Q: What does r2SCAN meta-GGA give for cleavage on the (10-10) plane of InP (P63mc) (wurtzite structure, cut between atomic planes 2.41 Å apart, with In and P outermost on both sides) (remark: on a k-mesh that may miss the band edges)?
A: The theoretical band gap at a rigid opening of 1.4 Å is 0.55 eV, the theoretical band gap at a rigid opening of 1.9 Å is 0.43 eV, the theoretical band gap at a rigid opening of 2.6 Å is 0.36 eV and the theoretical band gap at a rigid opening of 3.6 Å is 0.35 eV.